With SevenNet-l3i5 (machine-learned potential), we obtain for TiHfCSi (space group R3m, no. 160) a formation energy from the elements of -0.83 eV per atom.
Calculations on ZnPbS2O8 (space group P-3, no. 147) with DFT (LDA) (remark: doubtful: it includes the strain energy of another functional's geometry) yield a formation energy from the elements of -1.75 eV per atom.
With hybrid DFT (HSE06), we obtain for SnPb6O8 (space group Fm-3m, no. 225) a formation energy from the elements of -1.01 eV per atom.
With DFT (r2SCAN), we obtain for AlInGe2O7 (space group C2/m, no. 12) (remark: doubtful: it includes the strain energy of another functional's geometry) a formation energy from the elements of -2.17 eV per atom.
With RPA@PBEsol, we obtain for AlFe (space group Pm-3m, no. 221) (remark: doubtful: it includes the strain energy of another functional's geometry) a formation energy from the elements of -0.25 eV per atom. In the lab, AlFe (Pm-3m) shows a formation enthalpy of -12.2 kcal/mol (B2).
With LAK, we obtain for Ag5F4Br (space group I4/m, no. 87) (remark: doubtful: it includes the strain energy of another functional's geometry) a formation energy from the elements of -1.27 eV per atom.
With PET-OMat-S (machine-learned potential), we obtain for MgPbZnSe3 (space group P3m1) a formation energy from the elements of -0.69 eV per atom.
With hybrid DFT (HSE06), we obtain for Zn2SiS4 (space group I-42d, no. 122) a formation energy from the elements of -0.74 eV per atom.